Simulation summary

## NiSi2 in Fm-3m, randomly placed interstitial N atoms, 2.9 per 100 lattice sites
r2SCAN on PBEsol geometries results
approximate percentage of the projected density of states at E_F on Ni atoms: 65 %
approximate percentage of the projected density of states at E_F on Si atoms: 33 %
approximate percentage of the projected density of states at E_F on N atoms: 1 %

## a Si dangling bond (backed by one Ge, one O and one Si) with added OH near the interface of HfO2/SiO2 on Si0.5Ge0.5(001) strained to Si, 0.6 Å into the Si0.5Ge0.5 from interface 1, the upper (001) face of Si0.5Ge0.5 against SiO2
HISS results
remark: one site in one model; the site was built around H, so may be tight; a lower structure may be missing; not checked against measurements
BE relative to a free OH radical (positive = bound), charge state 0 initial and final: 4.96 eV
binding energy (positive if bound) relative to a free OH radical (Fermi level at the VBM of Si0.5Ge0.5): 4.91 eV
binding energy (positive if bound) relative to a free OH radical (Fermi level at mid-gap of Si0.5Ge0.5): 4.96 eV
binding energy (positive if bound) relative to a free OH radical (Fermi level at the CBM of Si0.5Ge0.5): 4.96 eV

## dissociative (e,2e) reaction of gas-phase MoSCl₂ leading to neutral MoSCl and the Cl⁺ ion
CCSD(T)//ωB97X-D3(BJ) results
remark: not checked against measurements; some of this molecule's thresholds have a large triples correction
minimum energy thermochemically required for the reaction at 0 K: 17.00 eV

## carbon (C) in Fd3̄m, No. 227, pair made of a native C interstitial and a native C interstitial (Cᵢ–Cᵢ), charge +1, spin 1/2, about C2h symmetry, nucleus: C with 4 C at 1.33 to 1.54 Å, 1.33 Å from the atom with the most spin, mean of 4 alike
r2SCAN on HSE06 geometries results
remark: in a test radical the isotropic part was over 25% off the all-electron value
isotropic HFCC for ¹³C: -9.25 MHz
¹³C anisotropic hyperfine parameter b (A∥ = a + 2b): -2.26 MHz

## reaction Co(acac)* → Co* + acac* on Si-terminated CoSi2(111), acac: acetylacetonate
r2SCAN+rVV10//rev-vdW-DF2 results
remark: this method puts whole depositions too far uphill
ΔE of reaction with adsorbates at infinite separation: -0.31 eV

## aqueous Ge–H oxidation of Ge, modeled by the cluster Ge(GeH₃)₂F-H, with HO₂⁻ as the oxidizing agent, stepwise oxidative pathway, 1 M etchant, 3 added explicit waters
PBE0-D3(BJ)/SMD//B3LYP-D4 results
remark: this method missed its lab check
ΔG of the reactant complex vs. separated reactants (25 °C): 14.4 kJ/mol
free energy ΔG of the reaction intermediate referenced to infinitely separated reactants (adduct, 25 °C): -5.7 kJ/mol
Gibbs free energy change from the separate reactants to transition state 2 (O–H bond formation, Ge–H and O–O bond rupture, H transfer) at 25 °C: 90.8 kJ/mol
Gibbs free energy of the product complex relative to the separated reactants at 25 °C: -373.0 kJ/mol

## CH3C adsorbed on Mo/N-terminated β-Mo2N(001)
rev-vdW-DF2 results
nearest surface Mo distance from adsorbate C: 2.17 Å
nearest surface Mo distance from adsorbate H: 2.06 Å
intramolecular C–C bond length of the adsorbed species: 1.51 Å
d_max(C-H) within the adsorbate: 1.17 Å

## N on O's site in amorphous In-Ga-Zn oxide (In:Ga:Zn = 1:1:2), at an O site originally bonded to Ga at 1.84 Å, Ga at 1.88 Å, Zn at 1.97 Å
HSE06 (relaxed in HSE06) results
remark: a learned potential made the glass; not checked against measurements, and a related check on crystals missed; one site in one model
E_CBM - E(1-/0): 0.60 eV
E(1-/0) - E_VBM: 1.95 eV

## non-crystalline Si₃N₄ with 4.3 surface NH₂ and 4.3 surface NH per square nanometer, MoO2Br2 adsorbed on a full inhibitor layer of acetic acid (bound by AcOH + NH2* → C2H3O2* + NH3; 4.3 per nm²), less one molecule per cell,, 1.16 nm² periodic slab, gas held at 10 Pa
transition-state theory on optB88-vdW//r2SCAN+rVV10 results
remark: not checked against measurements; one patch of a glass that a learned potential made; the slab has a lower form; with estimated vibrations
log₁₀ of the equilibrium fractional surface coverage of the undissociated molecule at 400 °C, reactions excluded: -4.0

## amorphous SiO2 with 4.1 Si-CH3 per nm², reacted Cl2 (split into CH3Cl (with CH3 from the slab, with no bond to the surface) and Cl (on Si)), coverage 0.69 per nm²
r2SCAN on r2SCAN+rVV10 geometries results
remark: one small patch, and a learned potential made the glass; other products may be lower
vacuum level with the adsorbate relative to that of the adsorbate-free surface: 0.25 eV

## gaseous PHF2⁺, doublet, cation of: difluorophosphine
ωB97X-D3(BJ) results
harmonic vibrational wavenumber (mode 1 of 6, in increasing order): 363 cm⁻¹
harmonic vibrational wavenumber (mode 2 of 6, in increasing order): 822 cm⁻¹
harmonic vibrational wavenumber (mode 3 of 6, in increasing order): 864 cm⁻¹
harmonic vibrational wavenumber (mode 4 of 6, in increasing order): 1002 cm⁻¹
harmonic vibrational wavenumber (mode 5 of 6, in increasing order): 1098 cm⁻¹
harmonic vibrational wavenumber (mode 6 of 6, in increasing order): 2366 cm⁻¹

## splitting of the silicon–nitrogen bond of SiF₂-NH in the SiF₂NH(SiH₂NH)₂ ring, a molecular model of silicon nitride, on reaction with OH⁻ in water, 3 extra explicit H2O, [etchant] = 1 M, associative pathway
r2SCAN-D4/SMD//B3LYP-D4 results
remark: this method missed its lab check; the change with temperature is unreliable; ωB97M-V's Si-N barriers are far below those from measured etch rates
log10 of the Eyring rate constant per bond (s⁻¹) at 80 °C and 1 M etchant: 3.9

## SiBr₄/C54-TiSi₂(131) (Si/Ti-terminated, axis convention a < b < c)
rev-vdW-DF2 results
remark: this method missed its lab check on binding energies; a pose with a barely broken bond is lower; some starts fell apart, so it may be short-lived
harmonic Gibbs free energy of adsorption at 10 Pa and 200 °C: 0.21 eV
harmonic Gibbs free energy of adsorption at 10 Pa and 300 °C: 0.44 eV
harmonic Gibbs free energy of adsorption at 10 Pa and 400 °C: 0.67 eV

## amorphous Si2N2O, reaction Si-O + HF → Si-F + H-O of one molecule with one Si-O bond, at one 1.63 Å bond picked for a low transition state, with the attacked Si bonded to 3 O and 1 N, and the leaving O to 2 Si at an angle of 120° to the bond
rev-vdW-DF2 on r2SCAN+rVV10 geometries results
remark: the same calculation in r2SCAN+rVV10 missed its lab check on reaction energies; a learned potential made the glass; the attacked bond doesn't fully break
E(product) − E(empty glass) − E(free molecule): -0.89 eV

## aqueous SiF₃-OSi(OH)F₂ + HF + H₃O⁺ reaction (Si–O cleavage, SiO₂ cluster model), 3 additional explicit water molecules, 1 M preassociated etchant, associative pathway
PBE0-D3(BJ)/SMD//B3LYP-D4 results
remark: this method missed its lab check; in ωB97M-V/SMD it lies below a neighboring minimum, so is no barrier from that side
ΔG(TS3, H transfer) vs. separated reactants at 25 °C: 34.7 kJ/mol
free energy of the Si–O bond-breaking transition state TS4 relative to the isolated reactants at 25 °C: 42.5 kJ/mol

## baddeleyite (zirconia), pair made of interstitial H and interstitial H (Hᵢ–Hᵢ), charge -1, spin 1/2, about C1 symmetry, nucleus: Zr with 7 O at 2.04 to 2.31 Å, 4.01 Å from the atom with the most spin
DD-PBE0 on HSE06 geometries results
remark: hardly checked against measurements for such a metal; this charge is never the stable one; the orbital term is left out, and may be large; the isotropic part lacks core polarization
⁹¹Zr anisotropic hyperfine coupling constant b (A∥ = a + 2b): 0.76 MHz

## amorphous indium zinc oxide (In:Zn = 1:3 in atomic ratio) with interstitial oxygen, at a site where it rests at charge 0 as a peroxide ion, with O bonded to Zn at 1.98 Å, Zn at 2.04 Å, Zn at 2.42 Å, and O bonded to Zn at 1.98 Å, Zn at 2.04 Å, Fermi level at the conduction band minimum, against ½O2
DFT (r2SCAN) results
remark: a learned potential made the glass; not checked against measurements, and a related check on crystals missed; one site in one model
E_f (q = 0): 0.49 eV
E_f (q = -2): 0.09 eV

## 2-atom W nucleus on a substrate-free MoS₂ monolayer with one S vacancy for every 16 top S sites, lowest-energy isomer identified, without surface reaction
r2SCAN+rVV10 results
remark: this method missed its lab check; rests on an intact structure that is metastable against reacting with the surface; the flat form isn't level
energy per atom above the bulk-metal reference: 3.46 eV
average binding energy per atom of the supported cluster, free-atom reference (positive = bound): 4.89 eV

## GaN(0001), with three Cl for every four top Ga atoms, one impact of a neutral 25 eV Ne atom, incident along the normal, on a line that passes 1.42 Å from Cl 1.8 Å above the top and 0.16 Å from Ga 0.1 Å below the top, slab at 0 K, at the moment of the greatest force on the projectile
RPBE on r2SCAN geometries results
remark: not checked against measurements; one trajectory, not a mean
E_pot − E_pot(slab at rest, projectile at ∞): 11.07 eV

## amorphous HfO2, reaction Hf-O + NH3 → Hf-NH2 + H-O of one molecule with one Hf-O bond, at one 2.2 Å bond picked as typical, with the attacked Hf bonded to 6 O, and the leaving O to 4 Hf at angles of 99°, 102° and 105° to the bond, with the molecule beside it, before it reacts
r2SCAN+rVV10 results
remark: a learned potential made the glass; other bonds change too
Hf–O distance for the scissile bond (attacked to departing atom): 2.20 Å
internuclear distance r between the attacked hafnium and the nitrogen of the attacking molecule: 4.03 Å
distance d(N–H) between the molecule's N and the H being transferred: 1.03 Å
interatomic distance between the departing O and the migrating H: 5.13 Å

## the gas-phase reaction MoOCl4 + Si(OH)2(OSiH3)2 → MoO(OSi(OH)(OSiH3)2)Cl3 + HCl, second reactant: a molecular model of a geminal silanol; surface modeled: silica
ωB97X-D3(BJ) results
molar activation entropy from infinitely separated reactants along the singlet reaction path at 1 bar and 298 K: -210.2 J/(mol K)
ZPE contribution to ΔH‡ relative to the separated reactants on the singlet surface: -7.5 kJ/mol

## aqueous-phase Si–H scission by OH⁻ in the SiH(SiH₃)₂-H cluster model of Si, 1 further explicit water, etchant at 1 mol/L, associative path
PBE0-D3(BJ)/SMD//B3LYP-D4 results
remark: this method missed its lab check; the change with temperature is unreliable; with so few waters the separated reactants lie too high, so the etchant seems too reactive
log10 of the Eyring rate constant per bond (s⁻¹) at 80 °C and 1 M etchant: 5.6

## Hf₀.₅Zr₀.₅O₂:Ga,Nb (12.5 and 12.5 cat%, respectively) in the monoclinic P21/c phase, cell and ions relaxed to zero stress, single Hf₁₂Zr₁₂Ga₄Nb₄O₆₄ SQS cell
r2SCAN+rVV10 results
remark: not checked against measurements
average high-frequency dielectric constant ε_∞: 4.88

## post-reaction complex of the silylation Ir(CH₂CHCH₂)(CO)₃ + Si₂H₆ → Ir(SiH₃)(CO)₃ + SiH₃CH₂CHCH₂ in the gas phase, total electron spin 0
PW6B95-D3(BJ)//ωB97X-D3(BJ) results
remark: not checked against measurements
H − H(separated reactants) at 298 K: -95.9 kJ/mol

## 0°-aligned SnSe₂ bilayer with AbC-BcA stacking order, stacking order: bottom → top, anions: uppercase
DFT (LDA) results
remark: not checked against measurements
VBM relative to the vacuum level above: -6.063 eV
E_C − E_vac,top: -5.733 eV

## Ga₂Pt₂Ba in P2₁/c, No. 14, structure optimized with r2SCAN, axes chosen so that a > c > b
LAK + Boltzmann transport with a constant relaxation time results
remark: the same calculation in r2SCAN missed its lab check on Hall coefficients for a constant mean free path; a component's sign depends on the scattering that is assumed; so anisotropic that a polycrystal's value can lie far from the mean
ordinary R_H at 295 K (low-field limit, directional average, negative if electron-like): 9.58 ×10⁻¹⁰ m³/C

## bcc Mo(110) / 14.2 O atoms per nm² / bcc W(110) junction, bottom-up layer order, up to 0.3% applied strain, close-packed rows parallel
DFT (r2SCAN) results
remark: an idealized interface
average net charge of the interlayer's oxygen atoms from Bader partitioning: -1.18 e
minimum O-Mo distance: 2.05 Å
minimum O-W distance: 2.07 Å

## ceria (CeO2) in Fm-3m, interstitial Li, with the pure elements as reservoirs
hybrid DFT (HSE06) results
remark: a lower state may be missing; not checked against measurements
defect formation enthalpy with the Fermi energy at midgap: -1.40 eV
most stable charge state with the Fermi level at midgap: 1 e
formation energy (charge +1, Fermi level at VBM): -3.21 eV

## hcp Hf (112̄2)[11̄00] symmetric tilt grain boundary
RPBE results
remark: not checked against measurements; the boundary is a wide layer
work of separation (W_sep): 3.29 J m⁻²

## amorphous Al₂O₃ surface bearing 7.2 OH per square nanometre, etch step *Al + *OH + HCl(g) + H2O(g) → *Al-Cl + H2O(g) + H2O(g) (HCl turning OH into H2O, with H2O as the proton's relay), 1.11 nm² surface cell
rev-vdW-DF2//r2SCAN+rVV10 results
remark: not checked against measurements; a barrierless path may exist; a higher saddle may lie on the way; one patch of a glass that a learned potential made; other bonds change too; the saddle covers only a later part of the step; the saddle covers only part of the step; the saddle may be that of another motion; the surface is metastable, as it has a lower form
reverse activation barrier relative to the adsorbed products: 0.19 eV

## gas-phase dissociation Al(EtCp) → Al + EtCp
PBE0-D3(BJ)//ωB97X-D3(BJ) results
remark: not checked against measurements
bond dissociation energy (BDE) at 0 K: 3.88 eV

## SiH₃SiH₂SiH₂* → SiH₃SiH₂* + SiH₂* on Ni/Si-terminated NiSi(111)
harmonic transition-state theory on rev-vdW-DF2 results
remark: this method missed its lab check on barriers; the surface itself rearranges
log10 of the forward rate constant in s⁻¹ at 200 °C: 7.6
log10 of the forward rate constant in s⁻¹ at 300 °C: 8.4
log10 of the forward rate constant in s⁻¹ at 400 °C: 8.9
log10 of the reverse reaction rate per site in s⁻¹ at unit coverages and 300 °C: 2.5